DFT results

Hdmpd adsorbed on Ru(10-11), Hdmpd: 2,4-dimethyl-1,3-pentadiene | rev-vdW-DF2 | change in zero-point vibrational energy (ZPVE) upon adsorption: -0.05 eV | q_ads (Bader): -0.39 e | Δφ on adsorption at 0.93 nm² per adsorbate: -1.09 eV | maximum harmonic vibrational wavenumber of the adsorbate: 3047 1/cm
CH4 on the Mo/Si-terminated (110) surface of tetragonal MoSi2 | rev-vdW-DF2 | change in zero-point vibrational energy (ZPVE) upon adsorption: 0.02 eV | q_ads (Bader): -0.02 e | Δφ on adsorption at 1.25 nm² per adsorbate: -0.24 eV | maximum harmonic vibrational wavenumber of the adsorbate: 3068 1/cm
C2H2 on Al-terminated γ-TiAl(110) | rev-vdW-DF2 | change in zero-point vibrational energy (ZPVE) upon adsorption: 0.05 eV | q_ads (Bader): -2.29 e | Δφ on adsorption at 1.37 nm² per adsorbate: -0.24 eV | maximum harmonic vibrational wavenumber of the adsorbate: 2959 1/cm
CoI2 adsorbed on Co/Si-terminated CoSi(100) | rev-vdW-DF2 | change in zero-point vibrational energy (ZPVE) upon adsorption: 0.03 eV | q_ads (Bader): -0.67 e | Δφ on adsorption at 1.17 nm² per adsorbate: 0.14 eV | maximum harmonic vibrational wavenumber of the adsorbate: 265 1/cm
SiCl2F2(ads) on Mo3Si(110) with Si termination | rev-vdW-DF2 | change in zero-point vibrational energy (ZPVE) upon adsorption: 0.02 eV | q_ads (Bader): -0.05 e | Δφ on adsorption at 1.35 nm² per adsorbate: -0.03 eV | maximum harmonic vibrational wavenumber of the adsorbate: 945 1/cm
O2 adsorbed on the Al/Sc-terminated Al3Sc(111) surface | rev-vdW-DF2 (remark: some starts fell apart, so it may be short-lived) | change in zero-point vibrational energy (ZPVE) upon adsorption: 0.02 eV | q_ads (Bader): -1.69 e | Δφ on adsorption at 1.16 nm² per adsorbate: 0.28 eV | maximum harmonic vibrational wavenumber of the adsorbate: 536 1/cm
SiH3N(CH3)2/δ-Ni2Si(100) (Ni-terminated, axes b < a < c) | rev-vdW-DF2 (remark: some starts fell apart, so it may be short-lived) | change in zero-point vibrational energy (ZPVE) upon adsorption: 0.01 eV | q_ads (Bader): 0.03 e | Δφ on adsorption at 1.05 nm² per adsorbate: -0.70 eV | maximum harmonic vibrational wavenumber of the adsorbate: 3031 1/cm
Hdmap adsorbed on Ni(111), Hdmap: 1-dimethylamino-2-propanol | rev-vdW-DF2 | change in zero-point vibrational energy (ZPVE) upon adsorption: 0 eV | q_ads (Bader): 0.08 e | Δφ on adsorption at 0.85 nm² per adsorbate: -1.16 eV | maximum harmonic vibrational wavenumber of the adsorbate: 3648 1/cm
Ir(acac)3 adsorbed on Al/Ir-terminated IrAl(110), acac: acetylacetonate | rev-vdW-DF2 | change in zero-point vibrational energy (ZPVE) upon adsorption: -0.02 eV | q_ads (Bader): -0.66 e | Δφ on adsorption at 1.79 nm² per adsorbate: -0.98 eV | maximum harmonic vibrational wavenumber of the adsorbate: 3111 1/cm
PtF5/Pt(111) | rev-vdW-DF2 | change in zero-point vibrational energy (ZPVE) upon adsorption: 0.01 eV | q_ads (Bader): -1.00 e | Δφ on adsorption at 1.29 nm² per adsorbate: 1.44 eV | maximum harmonic vibrational wavenumber of the adsorbate: 554 1/cm
Al(C2H5)2Cp adsorbed on Al-terminated Al3Ti(110) | rev-vdW-DF2 | change in zero-point vibrational energy (ZPVE) upon adsorption: 0 eV | q_ads (Bader): -0.61 e | Δφ on adsorption at 1.87 nm² per adsorbate: -0.20 eV | maximum harmonic vibrational wavenumber of the adsorbate: 3127 1/cm
CH3CHNCH3 adsorbed on the Ni/Si-terminated NiSi(111) surface | rev-vdW-DF2 | change in zero-point vibrational energy (ZPVE) upon adsorption: 0.07 eV | q_ads (Bader): -1.36 e | Δφ on adsorption at 1.16 nm² per adsorbate: -0.75 eV | maximum harmonic vibrational wavenumber of the adsorbate: 3020 1/cm